{"formula": "La2PdSi3 (lanthanum palladium silicide)", "sg": "Pmm2, No. 25", "case": "(001) in-plane biaxial strain of +3%", "xc": "LDA", "density of states within about 0.2 eV of the Fermi energy [states/eV per atom]": 0.505}